Calculated properties

1. Rh(211) with adsorbed BH$_{2}$OC(CH$_{3}$)(CHC(CH$_{3}$)(O)): detailed balance with unit sticking on optB88-vdW//rev-vdW-DF2 (remark: the same calculation in rev-vdW-DF2 missed its lab check on binding energies; some starts fell apart, so it may be short-lived) log₁₀ of the desorption rate coefficient in s⁻¹ at 200 °C -8.2, log₁₀ of the desorption rate coefficient in s⁻¹ at 300 °C -3.5, log₁₀ of the desorption rate coefficient in s⁻¹ at 400 °C -0.2
2. SiH2Cl2 adsorbed on Si-terminated NiSi2(111): detailed balance with unit sticking on rev-vdW-DF2 (remark: this method missed its lab check on binding energies) log₁₀ of the desorption rate coefficient in s⁻¹ at 200 °C 12.5, log₁₀ of the desorption rate coefficient in s⁻¹ at 300 °C 12.9, log₁₀ of the desorption rate coefficient in s⁻¹ at 400 °C 13.2